First-principles data

compound  symmetry  system  method  lattice thermal conductivity [W/(m K)]  monoisotopic lattice thermal conductivity [W/(m K)]  polycrystalline lattice thermal conductivity (100 nm grain size) [W/(m K)]  lattice component of thermal diffusivity [mm²/s]  volumetric heat capacity at constant volume [MJ/(m³ K)]  mode-heat-capacity-weighted average anharmonic linewidth as a percentage of frequency
Ba3P3N7  P2/c, monoclinic  at 300 K  DFT (r2SCAN)  6.3  6.3  3.4  3.4  1.83  1.1